DFT (r2SCAN) predicts that the (110) facet of Hf3N4Zr2 [No. 12] (9.0 Å film) has a γ_surf of 2.64 J/m2.